- an adlayer of CN on Si-terminated NbSi2(10-12), 1.53 nm² cell: rev-vdW-DF2 (remark: not checked against measurements) average formation energy ΔE$_{form}$ per adsorbed species at 0.7 adsorbates/nm², with gaseous CH$_{4}$, NH$_{3}$ and H$_{2}$ as references 1.82 eV, average formation energy ΔE$_{form}$ per adsorbed species at 2.6 adsorbates/nm², with gaseous CH$_{4}$, NH$_{3}$ and H$_{2}$ as references 1.86 eV, average formation energy ΔE$_{form}$ per adsorbed species at 3.9 adsorbates/nm², with gaseous CH$_{4}$, NH$_{3}$ and H$_{2}$ as references 1.90 eV, average formation energy ΔE$_{form}$ per adsorbed species at 5.2 adsorbates/nm², with gaseous CH$_{4}$, NH$_{3}$ and H$_{2}$ as references 2.04 eV, average formation energy ΔE$_{form}$ per adsorbed species at 6.5 adsorbates/nm², with gaseous CH$_{4}$, NH$_{3}$ and H$_{2}$ as references 2.18 eV